Task: estimate the DFT-PBEsol result for Ir$_{5}$Pt in Cmmm, #65 ((001) biaxial strain, ε = -1%).
Answer: mean atomic volume 14.0 Å3/atom

Task: estimate the DFT-r2SCAN result for CuZrSn in P6$_{3}$mc, #186.
Answer: mean atomic volume 18.8 Å3/atom